Simulation summary

When Cl trapped at a vacancy of Ta in TaB2 (P6/mmm) (Cl next to 10 B and 2 Ta, including the vacancy's formation, Cl taken from HCl with release of H2, removed Ta referred to the pure element) is calculated with r2SCAN+rVV10 on rescaled r2SCAN geometries (remark: not checked against measurements; the real crystal is probably full of vacancies, unlike this ideal one), the solution energy (without zero-point energy) is 7.73 eV and the solution energy (with zero-point energy from r2SCAN) is 7.73 eV.
We ran G0W0@ωB97X-D3(BJ)//ωB97X-D3(BJ) on gaseous FeOBr (name: bromooxoiron) (remark: not checked against measurements) and found that its binding energy of occupied level 7 (counted from the highest, with levels of like energy grouped) is 12.2 eV, its binding energy of occupied level 8 (counted from the highest, with levels of like energy grouped) is 13.4 eV, its binding energy of occupied level 9 (counted from the highest, with levels of like energy grouped) is 15.9 eV, its binding energy of occupied level 10 (counted from the highest, with levels of like energy grouped) is 15.9 eV, its binding energy of occupied level 11 (counted from the highest, with levels of like energy grouped) is 16.2 eV and its binding energy of occupied level 12 (counted from the highest, with levels of like energy grouped) is 23.8 eV.
We ran r2SCAN ΔSCF on r2SCAN+rVV10 geometries on a Cl atom (in ClMoO2; bonded to Mo) of reacted MoO2Cl2 (split into ClHMoO3 (with OH from the slab, with no bond to the surface) and Cl (on Zn)) on hydroxylated wurtzite ZnO(10-10), with 3.0 terminal OH, 3.0 bridging OH and 3.0 H2O per nm² (coverage 0.75 per nm²) (remark: not checked against measurements; other products may be lower) and found that its core-level Cl 2p3/2 binding-energy shift (relative to Cl bonded to Mo in gaseous MoO2Cl2) is -2.06 eV, its initial-state part of the Cl 2p3/2 shift (relative to Cl bonded to Mo in gaseous MoO2Cl2) is -1.11 eV and its final-state (screening) part of the Cl 2p3/2 shift (relative to Cl bonded to Mo in gaseous MoO2Cl2) is -0.95 eV.
We ran GGA-PBEsol on the band of the twist of CH2 bonded to C and Zn (mixed with the rock of CH3 bonded to C; one mode per cell) at the reacting site after the step Hf-O-H* + ZnEt2 → Hf-O-ZnEt* + C2H6 (earlier: HfCl4 binds at O-H and loses Cl as HCl, then H2O replaces the grafted group's Cl with OH, releasing HCl (three times)) on α-cristobalite SiO₂(101) surface with 4.9 single silanol groups per nm² (1.6 nm² cell) (remark: not checked against measurements; another conformer than in r2SCAN+rVV10; the product may have lower forms; rough, from few k-points) and found that its infrared intensity (per cell, summed over both in-plane directions) is 2.3 km/mol.
We ran B3LYP-D4/C-PCM on TS-1 of the aqueous W–N bond cleavage of WO₂(OH)–NHWO₂OH (cluster representing an oxidised WN_x surface) by HF (3 further explicit waters, etchant at 1 mol/L, a path on which the metal first binds the new group; at this point: W-F forms) and found that its W-N distance (bond to the leaving group) is 2.380 Å, its magnitude of the imaginary frequency is 92 cm-1, its W-F distance (forming bond) is 2.786 Å and its angle between the forming bond and the bond to the leaving group is 91 degrees.
When a Ga atom (neighbours O at 1.82, 1.85 and 1.87 Å; H at 1.65 Å; nearest metal Ga at 3.00 Å; 1.65 Å from the defect) at an O vacancy holding two H (charge +2; as one H on metal and a hydroxyl; the missing O was bonded to 1 Ga and 2 Zn; nearest metals Ga at 1.9 Å, Zn at 2.0 Å, Zn at 2.5 Å, Ga at 3.3 Å and Zn at 3.4 Å) in amorphous indium gallium zinc oxide with an atomic ratio of In:Ga:Zn = 1:1:2 is calculated with LAK on r2SCAN geometries (remark: such values missed their lab check; a learned potential made the glass), the quadrupole coupling C_Q of ⁷¹Ga is -9.3 MHz and the field-gradient asymmetry η is 0.38.
When a freestanding Ga₂O₃ membrane with (010) faces and 10 cation layers, taken from the β polymorph (C2/m) (indexed on a 12.2 × 3.0 × 5.8 Å cell, with 3 × (O added as a peroxide) on each face per 69 Å² cell) is calculated with r2SCAN+rVV10 (remark: not checked against measurements), the surface energy (mean of both faces, relative to the crystal and free O2 at 0 K) is 2.08 J/m², the energy relative to the bulk β (C2/m) phase and free O2 at 0 K is 448.2 meV per cation, the energy change from the bare film (per O added as a peroxide, taking up O2, negative if favorable) is 0.427 eV and the magnitude of the difference between its faces' vacuum levels is 0.00 eV.
We ran r2SCAN + T-matrix and Boltzmann transport on a substitutional S impurity in diamond-cubic germanium (Fd3̄m) (charge +2, no free-carrier scattering, 1e20 defects/cm³) (remark: this method missed its lab check on dopants that give free carriers) and found that its mean phonon-defect scattering rate from the force-constant change alone (0.5 THz) is 0.023 ns⁻¹, its mean phonon-defect scattering rate from the force-constant change alone (1 THz) is 0.38 ns⁻¹, its mean phonon-defect scattering rate from the force-constant change alone (1.5 THz) is 2.3 ns⁻¹, its mean phonon-defect scattering rate from the force-constant change alone (2 THz) is 16 ns⁻¹, its mean phonon-defect scattering rate from the force-constant change alone (3 THz) is 25 ns⁻¹ and its mean phonon-defect scattering rate from the force-constant change alone (4 THz) is 88 ns⁻¹.
We ran r2SCAN+rVV10 on the reaction O-H* + In(NMe2)3 → O-In(NMe2)2* + HNMe2 (first ligand exchange) on hydroxylated α-Al₂O₃(0001) (15.3 bridging OH nm⁻²) (1.37 nm² cell) (remark: not checked against measurements) and found that its adsorption energy before reaction (negative if bound) is -2.43 eV, its reaction energy (from the separated reactants to the separated products) is -1.68 eV, its reaction energy (from the separated reactants to the separated products, at the best site found) is -1.78 eV, its reaction energy (from the separated reactants to the adsorbed products, before desorption) is -2.69 eV and its desorption energy of the gaseous product is 1.01 eV.
We ran r²SCAN on an In atom (bonded to 6 O; 3.73 Å from the defect) at an O vacancy (charge +2; the missing O was bonded to 1 In and 2 Zn; nearest metals In at 2.2 Å, Zn at 2.3 Å, Zn at 2.5 Å, In at 3.2 Å and In at 3.7 Å) in amorphous In-Zn mixed oxide with a molar In-to-Zn ratio of 5:1 (remark: such values missed their lab check, which had only other elements; a learned potential made the glass) and found that its quadrupole coupling C_Q of ¹¹⁵In is -243 MHz and its field-gradient asymmetry η is 0.55.
We ran rev-vdW-DF2 on the reaction MoO2(acac)2* → MoO(acac)2* + O* on Mo(110) precovered with 9.1 CO per nm² (1.75 nm² cell, acac: acetylacetonate) (remark: this method missed its lab check on clean surfaces' barriers; the barrier may be too high, as the path starts above the reactants' lowest state; it binds differently on the clean surface) and found that its energy of the transition state less that on the clean surface, both relative to the gas is 2.69 eV.
When the complex formed by a Sr-for-Hf substitution and a Nb-for-Hf substitution in monoclinic hafnium(IV) oxide (in its lowest form at each charge) is calculated with DD-r2SCAN (remark: not checked against measurements), the relaxation volume (charge -2, Fermi level at the valence band top) is 13.2 Å³ and the relaxation volume (charge -2, Fermi level at the conduction band bottom) is 10.7 Å³.